Simulation summary

Within optB88-vdW//rev-vdW-DF2, the reaction AlH(Cp)* → Al(Cp)* + H* on Al-terminated Al3Ti(110) (remark: the same calculation in rev-vdW-DF2 missed its lab check) is found to have an Ea from the adsorbed reactant of 0.42 eV.
Within ωB97M-V//ωB97X-D3(BJ), the gas-phase dissociation GeCl4(NHMe2)⁻ → GeCl3(NHMe2)⁻ (as loosely held pieces) + Cl (remark: not checked against measurements) is found to have a dissociation energy at 0 K of 1.84 eV.
the 180° domain wall on (010) in polar orthorhombic (Pca21) HfO2 (with the tetragonal pattern reversed and the polar layers in register, which is locally Pbca, strained across the polar axis by +3% along a and 0% along b) was studied in r2SCAN+rVV10 (remark: not checked against measurements), where its computed bandgap (of a single domain, on the supercell's k-mesh) equals 4.99 eV, its computed bandgap (with the walls, on the supercell's k-mesh) equals 4.87 eV, its upward shift of the valence band top from its single-domain position equals 0.00 eV and its ΔEc relative to a single domain equals -0.12 eV.
Within r2SCAN, WSi2 (I4/mmm) (remark: not checked against measurements) is found to have a ballistic conductance per cross-sectional area of the bulk crystal for [1-10] transport at room temperature of 0.131 ×10¹⁵ S/m².
The ligand transfer F* + HCl → Cl* + HF, which hands Cl to a top Al atom (originally bonded to 2 O and 2 F) on amorphous Al2O3 surface with an F coverage of 7.2 nm⁻² (periodic surface cell, 1.11 nm² in area) was studied in HSE06-D3(BJ)//r2SCAN+rVV10 (remark: r2SCAN+rVV10 missed its lab check on barriers; a lower path may exist; one patch of a glass that a learned potential made; the barrier may be largely the molecule's release from another site; the surface is metastable, as it has a lower form), where its activation barrier relative to the adsorbed state equals 0.73 eV, its ETS relative to the separated reactants equals 0.14 eV, its barrier for the reverse step, starting from the adsorbed products equals 0.39 eV and its max_(i<j) (Ej − Ei) along the reaction path, including desorption equals 0.73 eV.
Within LDA, rutile TiO2 with 1 Be for Ti and 1 O vacancy in 16 formula units (lowest arrangement found, stress-free, space group P1, the ideal rutile cell's axes a ≤ b) (remark: not checked against measurements; the rutile cell is partly reconstructed; the rutile cell can't hold a distortion that may lower it; undoped rutile TiO2 comes out much too soft; includes local shifts around the defects) is found to have an average polar shift of Ti in the a direction of 0.004 Å, an average polar displacement of Ti along b of 0.007 Å and an average polar displacement of Ti along c of 0.039 Å.
Within r2SCAN + Boltzmann transport with electron-phonon scattering, Ru2Al3 (I4/mmm) (remark: this method missed its lab check on Hall coefficients for a constant mean free path; so anisotropic that a polycrystal's value can lie far from the mean) is found to have a normal Hall coefficient at 295 K (low field along a, negative for n-type conduction) of 4.34 ×10⁻¹⁰ m³/C, a normal Hall coefficient at 295 K in a weak magnetic field parallel to c (negative for n-type conduction) of 2.68 ×10⁻¹⁰ m³/C, a directionally averaged low-field Hall coefficient R0 at T = 295 K of 3.79 ×10⁻¹⁰ m³/C and a phonon-limited Hall mobility at 295 K from direction-averaged transport coefficients of 46 cm²/(V s).
An O atom (bonded to 1 In and 3 Zn at 1.97 to 2.10 Å) in amorphous In-Ga-Zn-O (In:Ga:Zn = 1:1:4) (quenched, defect-free, sample ID 3) was studied in r2SCAN (remark: such values missed their lab check; a learned potential made the glass), where its electric quadrupole coupling constant C_Q of the O-17 nucleus equals -2.97 MHz and its quadrupolar asymmetry equals 0.82.
Within optB88-vdW//r2SCAN+rVV10, the reaction MoO2Cl2 → MoO2Cl* + Cl* at a full inhibitor layer of butylphosphonic acid (bound by BuPO3H2 → PC4H10O3* + ½ H2; 5.7 per nm²) on Ru (0001), bare (1.57 nm² of surface per supercell) (remark: not checked against measurements; includes a rearrangement of the surface; the inhibitors move aside, over an unknown barrier; the reference layer relaxed to a lower form) is found to have a reaction energy to the adsorbed products, relative to the separated reactants of -0.38 eV.
Within HSE06, C_i in β-gallium sesquioxide (charge +3, spin 1/2, about Cs symmetry, nucleus: Ga with 4 O at 1.79 to 1.97 Å, 2.4 Å from the atom with the most spin, mean of 2 alike) (remark: this charge is never the stable one) is found to have a CQ(⁶⁹Ga) of 43.1 MHz, a η_EFG of 0.42, an atomic spin population (Voronoi partitioning) of 0.011 electrons, a spin-up minus spin-down s occupation in the atom's PAW sphere of -0.003 electrons, a p-projected spin magnetization within the atom's PAW sphere of -0.003 electrons and a Nd↑ − Nd↓ in the atom's PAW sphere of 0.009 electrons.
The band of the antisymmetric N-H stretch of hydrogen-bonded NH2 bonded to Si (one mode per cell) at the reacting site after the step N-H* + Hf(NEtMe)4 → N-Hf(NEtMe)3* + HNEtMe on NH2/NH-terminated β-Si3N4(0001) (6.0 NH2 nm⁻², 6.0 NH nm⁻²) (computational cell 1.5 nm² in area) was studied in PBEsol (remark: not checked against measurements; the product may have lower forms; rough, from few k-points), where its IR intensity per cell summed over both in-plane directions equals 360 km/mol.
Within ωB97X-D3(BJ), the gas-phase reaction of Ru(C6H6) with SiH4 giving the oxidative-addition product RuH(C6H6)(SiH3) is found to have a silicon–hydrogen distance across the broken bond in the product of 2.27 Å, a residual Si···H Mayer bond order in the product after cleavage of that bond of 0.14, a length of the newly formed Ru–Si bond in the product of 2.34 Å, a Ru-Si Mayer BO (bond formed, product) of 0.93, a length of the newly formed Ru–H bond in the product of 1.60 Å and a Ru-H Mayer BO (bond formed, product) of 0.79.
Within PBEsol on r2SCAN+rVV10 geometries, a free-standing (001) film of 6 cation layers cut from polar orthorhombic (Pca21) ZrO2 (polar axis c, at +3% biaxial strain, with 1 × (OH⁻ added on the positive face and H⁺ added on the negative face) per 28 Å² cell) (remark: not checked against measurements; includes the effect of the field from its faces' net charge) is found to have an excess energy per surface area (mean of both faces, relative to the equally strained crystal and free H2O at 0 K) of 1.114 J/m² and an energy relative to the bulk monoclinic (P21/c) phase without strain and free H2O at 0 K of 466.6 meV per cation.
Within TASK on r2SCAN geometries, In2O3 (space group Ia-3) with 6.25% of the In atoms replaced by La (1.9×10²¹ cm⁻³) (neutral dopant in a periodic supercell, site coordinated by 6 O, undoped r2SCAN lattice parameters, site symmetry 2, without SOC) (remark: not checked against measurements; another form is close in energy, and other methods may prefer it) is found to have a number of free carriers per dopant atom in the host bands of 0.00.
SiBrN(CH3)2* → N(CH3)2* + SiBr* on Si-terminated NbSi2(10-12) was studied in optB88-vdW//rev-vdW-DF2 (remark: the same calculation in rev-vdW-DF2 missed its lab check), where its Ea from the adsorbed reactant equals 0.41 eV.
Within ωB97M-V//ωB97X-D3(BJ), the gas-phase abstraction Co(tmeda)Cl2 + H → Co(CH3N(CH3)CH2CHN(CH3)CH3)Cl2 + H2 (tmeda: tetramethylethylenediamine) (remark: spin-contaminated) is found to have a κ_Eckart (highest TS, 100 °C) of 2.2, a κ_Eckart (highest TS, 200 °C) of 1.6, a κ_Eckart (highest TS, 300 °C) of 1.4 and a κ_Eckart (highest TS, 400 °C) of 1.3.
an isolated neutral Ba–Ta atom pair (lowest electronic state found, classical scattering, repulsive part of the potential, Ta projectile on a stationary Ba target, lab-frame energy) was studied in scalar-relativistic r2SCAN (remark: not checked against measurements), where its stopping cross section due to elastic nuclear collisions at 232 eV equals 658 eV Å², its stopping cross section due to elastic nuclear collisions at 695 eV equals 1280 eV Å², its stopping cross section due to elastic nuclear collisions at 2318 eV equals 2440 eV Å² and its stopping cross section due to elastic nuclear collisions at 6953 eV equals 4130 eV Å².
Within r2SCAN+rVV10, the initially bare AlN(10-10) surface at HCl coverage of 9.7 nm⁻² (periodic surface cell, 0.93 nm² in area) (remark: a rebuilt layer, which a real surface needn't reach; from a provisional projection) is found to have a pre-modification mean ICOHP of the back bonds to N that survive, at surface Al that becomes bonded to 2 added Cl of -6.41 eV and a back-bond strength as mean ICOHP after modification, intact Al–N bonds of surface Al bonded to 2 added Cl of -5.03 eV.
Randomly distributed Pt vacancies in diplatinum silicide (Pt2Si) (I4/mmm) (6.1 defects per 100 lattice sites, i.e. 9% of the Pt sublattice) was studied in PBEsol (remark: even the perfect host changes shape in PBEsol, so it may not keep this structure), where its theoretical density equals 14.2 g cm⁻³ and its volume change relative to the perfect crystal with the same number of lattice sites (uncertainty at least 0.5 percentage points) equals -2.4 %.
A Cl atom (in Cl3Ti; bonded to Ti; one of 2 alike) of the adsorbed product of the step O-H* + TiCl4 → O-TiCl3* + HCl on hydroxylated anatase TiO2(001) at a terminal OH coverage of 4.7 nm⁻² (θ = 0.78 nm⁻²) was studied in HSE06 ΔSCF on r2SCAN+rVV10 geometries (remark: its lab check passed, but had no case like this; the real surface's full reconstruction is left out; the product may have lower forms), where its chlorine 2p3/2 ionisation energy referred to the adsorbate-free surface's vacuum level after calibration against a single measured line equals 204.04 eV.
A Ga atom (bonded to 4 O; 2.86 Å from the defect) at an O vacancy holding two H (charge +2; as one H on metal and a hydroxyl; the missing O was bonded to 3 In; nearest metals In at 2.0 Å, In at 2.1 Å, In at 2.3 Å, Zn at 3.1 Å and In at 3.2 Å) in InGaZnO4 in the amorphous state was studied in LAK on r2SCAN geometries (remark: such values missed their lab check; a learned potential made the glass), where its ⁷¹Ga C_Q equals -18.8 MHz.
self-trapped holes (a peroxide at charge +2) in amorphous In-Ga-Zn oxide (In:Ga:Zn = 2:3:1) (mean over sites at the top of the valence band, Fermi level at the conduction band minimum, against the perfect film) was studied in HSE06 (remark: a learned potential made the glass; not checked against measurements, and a related check on crystals missed), where its defect formation energy, q = +2 equals 3.70 eV.
A Ga atom (bonded to 4 O at 1.82 to 1.88 Å) (the 2nd highest in coupling of 3 such) in amorphous indium gallium oxide with an atomic In:Ga ratio of 1:5 (quenched, defect-free, sample ID 1) was studied in r2SCAN (remark: such values missed their lab check; a learned potential made the glass), where its ⁷¹Ga C_Q equals -13.6 MHz and its quadrupolar asymmetry equals 0.54.
The (B_Ge–H_i) defect complex in α-germanium (expt. lattice, Q = 0) was studied in r2SCAN, where its mean net Bader charge of 3 germanium atoms located 2.4 Å from the center of the defect (algebraically lower of 2 site types there) equals 0.12 e, its Bader charge of one Ge atom 2.4 Å from the defect center (higher value of the 2 types at that distance) equals 0.20 e, its average partial charge from Bader analysis of 3 germanium atoms 3.8 Å away from the defect center equals -0.01 e, its average partial charge from Bader analysis of 4 germanium atoms 3.9 Å away from the defect center equals -0.01 e and its average partial charge from Bader analysis of 3 germanium atoms 4.3 Å away from the defect center equals -0.01 e.
wurtzite AlN with Ca on 8.33% of the cation sites and Si on 8.33% of the cation sites ((0001) film at +3% biaxial strain, one quasi-random Al40Ca4Si4N48 cell) was studied in r2SCAN+rVV10, where its average Z*_Born(Al) for directions perpendicular to c equals 2.57 e, its average Born effective charge of Al, ∥ c equals 2.73 e, its average Z*_Born(Ca) for directions perpendicular to c equals 2.11 e, its average Born effective charge of Ca, ∥ c equals 2.24 e, its average Z*_Born(Si) for directions perpendicular to c equals 3.11 e and its average Born effective charge of Si, ∥ c equals 3.32 e.
Randomly placed C atoms on N sites in ZrN (Fm-3m) (2.9 per 100 lattice sites, or 6% of the N sites) was studied in PBEsol, where its theoretical density equals 7.36 g cm⁻³ and its volume change relative to the perfect crystal with the same number of lattice sites (uncertainty at least 0.5 percentage points) equals 0.4 %.
Within ωB97X-D3(BJ), gaseous WO2Me2⁻ (doublet, anion of: dimethyldioxotungsten) is found to have a ZPE of 2.064 eV.
Ti_Ga in wurtzite gallium mononitride (most favourable atomic arrangement for each defect charge) was studied in HSEsol (remark: not checked against measurements), where its V_rel (q = 0) equals 3.3 Å3, its strain derivative of the formation energy in charge state 0 under tensile biaxial strain in the (001) plane equals -93 meV/%, its rate of change of the formation energy with uniaxial-stress tensile strain along [100], q = 0, lowest value over orientations equals -37 meV/% and its highest slope of formation energy vs. tensile strain among defect orientations, uniaxial stress along [100], charge 0 equals -19 meV/%.
Within ωB97M-V//r2SCAN+rVV10, the reaction O-ZnEt* + H2O → O-Zn(OH)* + C2H6 (co-reactant's ligand exchange; following O-H* + ZnEt2 → O-ZnEt* + C2H6; the grafted Zn is bonded to one O and one OH of the surface) on hydroxylated bixbyite In2O3(111), OH_br density = 3.4 nm⁻² (br = bridging) (slab model with a 1.78 nm² lateral cell) (remark: r2SCAN+rVV10 missed its lab check on barriers) is found to have an activation barrier relative to the adsorbed state of 1.38 eV, a TS energy vs. separated reactants of 0.35 eV and a ΔE‡_rev (adsorbed products) of 1.14 eV.
Within ωB97X-D3(BJ), gaseous Sn(SiHCl2)Cl3 is found to have a μ of 2.95 D.
the gas-phase dissociation YCl3(NHMe2) → YCl3 + HNMe2 was studied in PBE0-D3(BJ)//ωB97X-D3(BJ) (remark: not checked against measurements), where its bond dissociation energy at 0 K equals 1.68 eV.
Within CCSD(T)//ωB97X-D3(BJ), the gas-phase dissociation GeMe(NMe2) → Ge(NMe2) + CH3 (remark: not checked against measurements) is found to have a bond dissociation energy at 0 K of 2.72 eV.